{"formula": "atomic phosphorus incorporated interstitially just below the Si-terminated (111) facet of C54 TiSi2", "case": "axes a < b < c, 1.5 P atoms/nm², most stable site up to 2.15 Å deep", "xc": "rev-vdW-DF2", "remark": "the clean surface is partly reconstructed; a host atom moved far off its site; metastable, as a structure with a displaced host atom lies over 1 eV lower", "P vib. freq. (fixed host, min. of 3 modes) [cm⁻¹]": 189, "wavenumber ν̃ of the second highest of three localised phosphorus vibrations in a static lattice [cm⁻¹]": 247, "P vib. freq. (fixed host, max. of 3 modes) [cm⁻¹]": 394}